First-principles data

According to r2SCAN, by a search for non-collinear orders, perovskite manganese metagermanate has a net moment with spins free to turn of 0.00 μB per formula unit.

At the r2SCAN level, SrPb2SnTe4 (space group P4/mmm) shows a magnetic moment of 0.00 μB/atom.

According to PBEsol, AlGa₄Co (space group I4/mcm) has a bulk modulus of 101 GPa.

According to r2SCAN+U, Fe₅Ni₂Li₅O₁₂ (space group C2) has a magnetic moment of 0.00 μB/atom.

According to r2SCAN, the (100) surface of SrNbO3 (space group Pnma) has a surface energy of 1.46 J/m2.

At the derived from r2SCAN and from the RPA on formation and cohesion (on r2SCAN's orbitals) level, Ir₂Ge₃ (space group R3̄c) shows a disagreement between the RPA's formation energy and the functional's of 0.061 eV per atom.

At the diffusion Monte Carlo on cohesion (with LDA's fixed nodes, against r2SCAN+rVV10) level, Sr₂AsI (space group R3̄m) shows a correction by diffusion Monte Carlo to the cohesive energy of -0.17 eV per atom.

According to AFQMC on cohesion (against r2SCAN), Ag2GaBS4 (space group I-4) has a correction by AFQMC to the cohesive energy of 0.05 eV per atom.

At the r2SCAN+rVV10 level, HgCu₂SiTe₂Se₂ (space group C2) shows a magnetic moment of 0.00 μB/atom.

At the r2SCAN level, Nb₃Ba₄O₁₀ (space group I4/mmm) shows a magnetic moment of 0.00 μB/atom.

According to HSE06, InZn₂CuSe₄ (space group Cm) has a computed band gap of 1.01 eV.

According to PBEsol, the (001) surface plane of Co₂BaGe₂ (space group I4/mmm) (spin polarization neglected) has a work function of 1.42 eV.

According to the RPA on the volume (on r2SCAN's orbitals), Th₂C₂Se (space group C2/c) has a volume by the RPA of 19.79 Å³ per atom.

According to r2SCAN+rVV10, the (102) surface plane of zinc indium telluride (ZnIn₂Te₄) (space group I4̄) has a surface energy of 0.51 J/m2.

According to r2SCAN, AlSI (space group Pca2₁) has a formation energy of -1.06 eV/atom.

According to r2SCAN+rVV10, AlInAg₂Te₄ (space group I4̄) has a bulk modulus of 47 GPa.

According to r2SCAN+U+rVV10, CuAs2O6 (space group C2/m) has a density of 5.82 g/cm³.

According to r2SCAN, the (105) surface plane of AlW₂ (space group I4/mmm) has a surface energy of 2.69 J/m2.

According to PBEsol+DMFT at 600 K with a fixed double counting, paramagnetic, Fe₆LiGe₄ (space group R3̄m) has a paramagnet's gap by DMFT of 0.0 eV, a mass enhancement by DMFT of 3.50, an electronic heat capacity coefficient γ by DMFT, per formula unit of 223.1 mJ/(mol K²), a largest instantaneous local moment along one axis by DMFT of 2.17 μB and a paramagnet's largest lasting local moment along one axis by DMFT of 1.47 μB.

At the HSE06 level, Ga₄Pb₃O₁₂ (space group P1̄) shows a computed band gap of 1.55 eV.

At the PBEsol level, In₂Co (space group Fm3̄m) shows a formation energy of 0.08 eV/atom.

At the r2SCAN level, GaY₃Te₂ (space group C2/m) shows a shear modulus of 35 GPa and a Young's modulus of 88 GPa.

At the r2SCAN level, the (001) surface plane of AlBaGe₅O₂N₇ (space group P1) (remark: may be polar) shows a surface energy of 1.47 J/m2.

According to r2SCAN+rVV10, Ba₄Si₃Br₂ (space group P2₁/c) has a magnetic moment of 0.00 μB/atom.

At the diffusion Monte Carlo on cohesion (with LDA's fixed nodes, against r2SCAN) level, scandium tellurate (Sc₂TeO₆) (space group P321) shows a correction by diffusion Monte Carlo to the cohesive energy of -0.12 eV per atom.

At the r2SCAN level, AlRuMn₂ (space group F4̄3m) shows a largest atomic moment of 3.66 μB, a magnetisation of 0.00 T, a size of the spin polarisation at Fermi level of 0.00 % and a lead of parallel spins over the best other order of -189 meV per magnetic atom.

At the HSE06 level, Ag₂CaGeSe₄ (space group P4̄2m) shows a computed band gap of 1.20 eV.

According to HSE06, NbCu₂KS₄ (space group Ama2) (carriers: both) has a least vertical distance from the holes' band to the next, near its edge, in HSE06 of 0.10 eV.

According to r2SCAN, PtCaSi₃ (space group I4mm) has a magnetic moment of 0.00 μB/atom.

At the r2SCAN level, CuLa₄LiO₈ (space group Cmmm) shows a magnetic moment of 0.00 μB/atom.

At the r2SCAN level, GaVTa (space group Imma) shows a volume of 15.2 Å³/atom.

At the r2SCAN level, FeVZr (space group Amm2) shows a formation energy of -0.10 eV/atom.